Simulation summary

DFT (PBEsol) run on beta-TeO3, (10-10)-plane biaxial strain: +1.6%, cell clamped out of plane finished: lowest optical phonon at the zone centre (negative if imaginary) = 189.6 cm⁻¹
hybrid DFT (HSE06) run on In5Ga2P7 (space group I-4m2), with the lattice vectors of In5Ga2As7 finished: computed smallest direct gap = 0.869 eV
PET-OMat-S+D3(BJ) (machine-learned potential) run on 1T-HfS2, external pressure of 2 GPa finished: mean lattice thermal conductivity at 300 K = 12.83 W/(m K), lattice thermal conductivity across the c axis at 300 K = 16.68 W/(m K), lattice thermal conductivity along the c axis at 300 K = 5.137 W/(m K), mean lattice thermal conductivity at 300 K with a single isotope of each element = 12.96 W/(m K)
SevenNet-l3i5 (machine-learned potential) run on WZrTi2N4 (space group Pmm2) finished: volume = 10 Å³ per atom
GFN1-xTB (tight binding) run on ordered In0.25Al0.75P0.5As0.5 (space group R3m), +1% isotropic strain within the (0001) plane finished: energy relative to the unstrained cell = 1.727 meV/atom, mean in-plane stress, positive in tension = 1.230 GPa
DFT (r2SCAN) run on LaYPtZn (space group Amm2) finished: phonon-limited resistivity at 300 K = 63 μΩ cm
DFT (PBEsol) run on roquesite (CuInS2) finished: shear modulus (Hill average) = 26.54 GPa, Young's modulus (Hill average) = 71.29 GPa, elastic constant C11 = 96.17 GPa, elastic constant C12 = 64.72 GPa, elastic constant C13 = 65.77 GPa, elastic constant C33 = 97.14 GPa
DFT (PBEsol) run on CaCu2GaSi (space group I4mm), with the lattice vectors of CaRh2GaSi finished: computed band gap = 0.0 eV
SevenNet-l3i5 (machine-learned potential) run on LiBaP (space group P4/nmm) finished: elastic constant C44 = 22.34 GPa, Poisson's ratio (Hill average) = 0.232, longitudinal speed of sound in a polycrystal = 4.146 km/s, transverse speed of sound in a polycrystal = 2.450 km/s, elastic Debye temperature = 276.7 K
DFT (r2SCAN) run on ordered Cd0.2Hg0.6Zn0.2S (space group R3m), external pressure of 2 GPa finished: lattice constant a = 4.046 Å, lattice constant c = 50.38 Å, density = 6.555 g/cm³, mean distance to the nearest neighbour = 2.458 Å, shortest distance from Cd to its first shell of neighbours = 2.500 Å, longest distance from Cd to its first shell of neighbours = 2.505 Å
evGW0@r²SCAN run on double perovskite MgLa2GeO6, external pressure of 10 GPa finished: computed smallest direct gap = 7.457 eV
DFT (LDA) run on RbSe3Br (space group R3m) finished: electron effective mass = 1.15 electron masses
DFT (PBEsol) run on In4N3As (space group Pmm2) finished: volume = 18 Å³ per atom
DFT (PBEsol) run on ZrNiCuZn (space group F-43m) (remark: without LO-TO splitting) finished: highest zone-center phonon = 227 cm⁻¹
hybrid DFT (HSE06) run on In2S2Te (space group Cc) finished: bulk modulus = 19 GPa
DFT (r2SCAN) run on ordered Mg0.2Zn0.8Se0.4Te0.6 (space group I-4m2), -2.4% uniaxial deformation along [001] finished: volume = 27 Å³ per atom
HSE03 run on Ta2MoAlN2 (space group P4/nmm) finished: computed band gap = 0.0 eV
PET-OMAD-S (machine-learned potential) run on BeZnCd2S2Se2 (space group Pm) finished: bulk modulus = 64 GPa
HISS run on MgRh2NiC (space group P4/mmm) finished: elastic constant C33 = 352.0 GPa, elastic constant C44 = 84.14 GPa, Poisson's ratio (Hill average) = 0.295, longitudinal speed of sound in a polycrystal = 6.654 km/s, transverse speed of sound in a polycrystal = 3.591 km/s, elastic Debye temperature = 521.0 K
DFT (r2SCAN) run on RbWF6 (space group R-3) (remark: doubtful: the cells may be in different spin or electronic states, so their differences needn't come from the stated change) finished: computed band gap = 0.0 eV
DFT (r2SCAN) run on Rb2AuI (space group Cmcm) finished: computed band gap = 0.8 eV
DFT (r2SCAN) run on ordered Cs0.5Li0.5GaS2 (space group I-4) finished: formation energy = -1.1 eV per atom
hybrid DFT (HSE06) run on Mg2Nb2S7 (space group C2/m) finished: computed band gap = 1.4 eV
hybrid DFT (HSE06) run on ordered Zn0.8Hg0.2S (space group R3m) finished: computed smallest direct gap = 1.953 eV